Computed values

formula, symmetry, functional, result
HfRhPt2, P4/mmm, r²SCAN, reflectivity for light of wavelength 450 nm 57 %; reflectivity for light of wavelength 550 nm 48 %; reflectivity for light of wavelength 633 nm 53 %; reflectivity for light of wavelength 650 nm 53 %
TaNi12In3, P4/mmm, r²SCAN, mean atoms-in-molecules (AIM) basin volume for Ta 12.4 Å^3; mean atoms-in-molecules (AIM) basin volume for Ni 12.0 Å^3; mean atoms-in-molecules (AIM) basin volume for In 14.1 Å^3
As2P, C2/m, r²SCAN+rVV10 shifted to the HSE06 gap, static index of refraction (electronic only) 3.20; electronic part of the relative permittivity (εel) 10.2; index of refraction n for 589 nm light 3.85; birefringence in the long-wavelength limit 0.325; birefringence at 589 nm 0.557; direct absorption edge (α = 1 μm⁻¹) 1.86 eV
BaGaSn, P3m1, r²SCAN, number of 5p electrons per barium atom in filled states 6.0; normalized first moment of the occupied Ba 5p projected density of states about EF -13.94 eV; number of 4s electrons per gallium atom in filled states 1.3; normalized first moment of the occupied Ga 4s projected density of states about EF -6.46 eV; number of 4p electrons per gallium atom in filled states 2.6; normalized first moment of the occupied Ga 4p projected density of states about EF -2.58 eV